Calculated properties

r2SCAN+rVV10 run on hydrogen-terminated Si(001)-2×1 surface with an in-plane strain of +1.5%, neutral Sn atom on Si's site, 2.44 nm² cell finished: mean length of the Sn atom's bonds to the host (in the top atomic layer) = 2.60 Å, mean length of the Sn atom's bonds to the host (in the second atomic layer) = 2.58 Å, mean length of the Sn atom's bonds to the host (in the third atomic layer (between the dimer rows)) = 2.58 Å, mean length of the Sn atom's bonds to the host (in the third atomic layer (under a dimer row)) = 2.55 Å, mean length of the Sn atom's bonds to the host (in the fourth atomic layer (between the dimer rows)) = 2.57 Å, mean length of the Sn atom's bonds to the host (in the fourth atomic layer (under a dimer row)) = 2.52 Å